Computed values

formula; space group; method; shear modulus G [GPa]; modulus of elasticity [GPa]
Zr15N16; Im-3m, No. 229; r2SCAN; 155; 385